First-principles data

| compound | functional | remark | result |
|---|---|---|---|
| CHNH2(ads) → CHNH(ads) + H(ads) on Si-terminated tetragonal WSi2(112) | harmonic transition-state theory on RPBE//rev-vdW-DF2 | the surface itself rearranges | log10 of the rate constant of the forward reaction in s⁻¹ at 200 °C 7.1; log10 of the rate constant of the forward reaction in s⁻¹ at 300 °C 8.3; log10 of the rate constant of the forward reaction in s⁻¹ at 400 °C 9.1 |
| the reaction Ni(EtCp)* → Ni* + (EtCp)* on Ni-terminated δ-Ni2Si(100) (axes b < a < c) | harmonic transition-state theory on rev-vdW-DF2 | this method missed its lab check on barriers | log10 of the rate constant of the forward reaction in s⁻¹ at 200 °C 5.2; log10 of the rate constant of the forward reaction in s⁻¹ at 300 °C 6.6; log10 of the rate constant of the forward reaction in s⁻¹ at 400 °C 7.6; lg(k_rev/s⁻¹) at 300 °C, site-normalised, unit coverages 9.8 |
| the reaction CH2OH* → CHOH* + H* on Si-terminated TaSi2(10-12) | harmonic transition-state theory on rev-vdW-DF2 | this method missed its lab check on barriers | log10 of the rate constant of the forward reaction in s⁻¹ at 200 °C 2.8; log10 of the rate constant of the forward reaction in s⁻¹ at 300 °C 4.6; log10 of the rate constant of the forward reaction in s⁻¹ at 400 °C 6.0 |
| *CHCHCHCHCO + *O → *CCHCHCHCO + *OH on Co(0001) | harmonic transition-state theory on RPBE//rev-vdW-DF2 | - | log10 of the forward rate coefficient in s⁻¹ per surface site at 200 °C, for unit coverages of the reactants 2.0; log10 of the forward rate coefficient in s⁻¹ per surface site at 300 °C, for unit coverages of the reactants 4.0; log10 of the forward rate coefficient in s⁻¹ per surface site at 400 °C, for unit coverages of the reactants 5.4; lg(k_rev/s⁻¹) at 300 °C, site-normalised, unit coverages 5.2 |